Simulation summary

1. monoclinic Y2TiMoCSi2 [Cm, No. 8], 33% unlike-species pairs, Cm ordering: HSE06 calculated bandgap 0.00 eV